Simulation summary

transition-state theory on ωB97M-V//r2SCAN+rVV10 run on amorphous HfO2 with 6.7 OH per nm², reaction C8H11O2Si* + H2O → C8H12O3Si + H* at a full inhibitor layer of trimethoxy(phenyl)silane (bound by SiPh(OMe)3 + H* → SiC8H11O2* + CH4O; 2.5 per nm²), 1.19 nm² cell, gas at 10 Pa (remark: r2SCAN+rVV10 missed its lab check on layers' densities and losses; a higher saddle may lie on the way; one patch of a glass that a learned potential made; the loss may only thin the layer; with estimated vibrations) finished: log10 of the site-normalised net rate (s⁻¹) at 150 °C, parallel reactions not considered = -9.5, log10 of the site-normalised net rate (s⁻¹) at 250 °C, parallel reactions not considered = -7.1, log10 of the site-normalised net rate (s⁻¹) at 350 °C, parallel reactions not considered = -5.4, log10 of the site-normalised net rate (s⁻¹) at 450 °C, parallel reactions not considered = -4.1
transition-state theory on r2SCAN+rVV10 run on bare Cu(111), reaction Si(OH)(OtBu)3 → C12H27O4Si* + H* (by O-H scission; Si(OH)(OtBu)3 = tris(tert-butoxy)(hydroxy)silane), 1.48 nm² cell, gas at 10 Pa (remark: this method missed its lab check on sticking probabilities; assumes that the H is carried off) finished: log10 of the site-normalised net rate (s⁻¹) at 150 °C, parallel reactions not considered = 3.9, log10 of the site-normalised net rate (s⁻¹) at 250 °C, parallel reactions not considered = 3.6, log10 of the site-normalised net rate (s⁻¹) at 350 °C, parallel reactions not considered = 2.9, log10 of the site-normalised net rate (s⁻¹) at 450 °C, parallel reactions not considered = 2.3
transition-state theory on optB88-vdW//r2SCAN+rVV10 run on clean W(110), reaction SiH(NMe2)3 → SiH(NMe2)2* + NMe2* (SiH(NMe2)3 = tris(dimethylamino)silane) at a full inhibitor layer of butanethiol (bound by BuSH → C4H9S* + ½ H2; 6.1 per nm²), less one molecule per cell,, in-plane cell area 1.48 nm², pressure of the gas 10 Pa (remark: not checked against measurements; from a constrained structure, not a true saddle; the final products' energy is unknown; the inhibitors move aside, over an unknown barrier; the reference layer relaxed to a lower form; with estimated vibrations) finished: log10 of the site-normalised net rate (s⁻¹) at 150 °C, parallel reactions not considered = -55.7, log10 of the site-normalised net rate (s⁻¹) at 250 °C, parallel reactions not considered = -45.9, log10 of the site-normalised net rate (s⁻¹) at 350 °C, parallel reactions not considered = -39.1
transition-state theory on rev-vdW-DF2//r2SCAN+rVV10 run on OH-terminated amorphous Al2O3 (7.2 OH nm⁻²), reaction O-H* + MoO2(acac)2 → O-MoO2(acac)* + Hacac (MoO2(acac)2 = bis(acetylacetonato)dioxomolybdenum) at a full inhibitor layer of acetylacetone (enol) (bound by Hacac + OH* → C5H7O2* + H2O; 3.6 per nm²), in-plane cell area 1.11 nm², pressure of the gas 10 Pa (remark: not checked against measurements; crowded by its periodic images; one patch of a glass that a learned potential made; the slab has a lower form; with estimated vibrations) finished: log10 of the site-normalised net rate (s⁻¹) at 150 °C, parallel reactions not considered = -27.4, log10 of the site-normalised net rate (s⁻¹) at 250 °C, parallel reactions not considered = -23.1, log10 of the site-normalised net rate (s⁻¹) at 350 °C, parallel reactions not considered = -20.1